{"compound": "HfN/GaSb(110)", "method": "r2SCAN with HSE06 band edges", "remark": "this method failed a lab check: a barrier's change between two contacts on one III–V crystal; this method failed a lab check: a barrier's change between two nitrides or other such compounds on Si or Ge", "electron barrier [eV]": 0.62, "hole barrier [eV]": -0.09}
{"compound": "orthorhombic ZrGe2(010) contact on tetragonal HfO2(100)", "method": "r2SCAN+rVV10 with HSE06 band edges", "remark": "this method failed a lab check: a barrier's change between two metals on one substrate", "electron barrier [eV]": 1.69, "hole barrier [eV]": 4.61}
{"compound": "Pd3P/Si(110)", "method": "r2SCAN with HSE06 band edges", "remark": "this method failed its lab check", "electron barrier [eV]": 0.57, "hole barrier [eV]": 0.55}
{"compound": "Zr5Ge3/Ge(111)", "method": "r2SCAN with HSE06 band edges", "electron barrier [eV]": 0.45, "hole barrier [eV]": 0.20}
{"compound": "Hf3Ge2/AlP(001)", "method": "r2SCAN with HSE06 band edges", "remark": "this method failed its lab check", "electron barrier [eV]": 0.50, "hole barrier [eV]": 1.76}
{"compound": "orthorhombic Ni3B(001) contact on monoclinic HgCdO2(100)", "method": "r2SCAN+rVV10 with HSE06 band edges", "remark": "this method failed a lab check: a barrier's change between two metals on one substrate", "electron barrier [eV]": 0.43, "hole barrier [eV]": 1.42}
{"compound": "orthorhombic Nb2B3(010) contact on triclinic HfZrO4(001) [baddeleyite (001)]", "method": "r2SCAN+rVV10 with HSE06 band edges", "remark": "this method failed a lab check: a barrier's change between two metals on one substrate", "electron barrier [eV]": 1.52, "hole barrier [eV]": 3.84}
{"compound": "P63/mmc Ti(10-10) on P-3m1 HfS2(0001)", "method": "r2SCAN+rVV10 with HSE06 band edges", "remark": "this method failed a lab check: a barrier's change between two metals on one substrate", "electron barrier [eV]": 0.25, "hole barrier [eV]": 1.60}